PBEsol + transition-state theory with r²SCAN vibrations run on tungsten disilicide (space group I4/mmm, no. 139), Si-rich by 0.2 at.% (remark: the same calculation in r2SCAN missed its lab check on diffusion in compounds; a lower path may exist; may not be converged with the cell's size) finished: activation energy for net-transport (non-tracer) diffusion of W in the basal plane at 300 °C = 5.12 eV, log10 of the mass-transport (not tracer) diffusion coefficient of W in cm²/s at 100 °C in the basal plane = -72.4, log10 of the mass-transport (not tracer) diffusion coefficient of W in cm²/s at 300 °C in the basal plane = -48.2, log10 of the mass-transport (not tracer) diffusion coefficient of W in cm²/s at 400 °C in the basal plane = -41.6